{"compound": "tetragonal In₂GaAsSb₂", "space_group": "I-4m2, no. 119", "system": "substitutional aluminum impurity at the indium site (Al_In), 1 of 10 replaced", "method": "DFT-LDA", "remark": "doubtful: it includes the strain energy of another functional's geometry", "ΔE_sub [eV]": -0.3}
{"compound": "orthorhombic GeS₂", "space_group": "Fdd2, no. 43", "system": "substitutional tin impurity at the sulfur site (Sn_S) (site 1 of 3), 1 of 24 replaced", "method": "DFT-LDA", "remark": "doubtful: it includes the strain energy of another functional's geometry", "ΔE_sub [eV]": 1.3}
{"compound": "rhombohedral Al₆C₃N₂", "space_group": "R-3m, no. 166", "system": "substitutional gallium impurity at the aluminum site (Ga_Al) (next to 3 C), 1 of 24 replaced", "method": "r2SCAN meta-GGA", "ΔE_sub [eV]": 1.3}
{"compound": "monoclinic TiNb₁₀", "space_group": "C2/m, no. 12", "system": "substitutional tantalum impurity at the niobium site (Ta_Nb) (site 1 of 5), 1 of 30 replaced", "method": "r2SCAN+rVV10", "ΔE_sub [eV]": 0.0}
{"compound": "tetragonal Cs₂TaSI₅", "space_group": "I4mm, no. 107", "system": "substitutional phosphorus impurity at the sulfur site (P_S), 1 of 4 replaced", "method": "r2SCAN meta-GGA", "ΔE_sub [eV]": 2.9}
{"compound": "InAsS4", "space_group": "I-4", "system": "Cd substituting for In, 1 in 5", "method": "DFT (PBEsol)", "ΔE_sub [eV]": 1.4}
{"compound": "Hf4Zr3N8", "space_group": "C2/m", "system": "Mo substituting for Zr (site 2 of 2), 1 in 6", "method": "DFT (PBEsol)", "ΔE_sub [eV]": 3.3}
{"compound": "cubic AlN", "space_group": "F-43m, no. 216", "system": "substitutional silver impurity at the aluminum site (Ag_Al), 1 of 27 replaced", "method": "r2SCAN+rVV10", "ΔE_sub [eV]": 8.1}
{"compound": "Pt2Ni2Cu2Al9", "space_group": "P-3m1", "system": "Ga substituting for Al (next to 6 Ni), 1 in 27", "method": "DFT (PBEsol)", "ΔE_sub [eV]": 0.3}
{"compound": "orthorhombic Sc₃Te₄", "space_group": "Pbam, no. 55", "system": "substitutional iodine impurity at the tellurium site (I_Te) (4-fold site), 1 of 16 replaced", "method": "BLYP", "remark": "doubtful: it includes the strain energy of another functional's geometry", "ΔE_sub [eV]": 0.5}
{"compound": "hexagonal La₃HfBi₅", "space_group": "P6₃/mcm, no. 193", "system": "substitutional niobium impurity at the hafnium site (Nb_Hf), 1 of 4 replaced", "method": "r2SCAN+SOC", "remark": "doubtful: it includes the strain energy of another functional's geometry", "ΔE_sub [eV]": 1.1}
{"compound": "orthorhombic WCrFe", "space_group": "Imma, no. 74", "system": "substitutional niobium impurity at the tungsten site (Nb_W), 1 of 12 replaced", "method": "DFT-LDA", "remark": "doubtful: it includes the strain energy of another functional's geometry", "ΔE_sub [eV]": -0.1}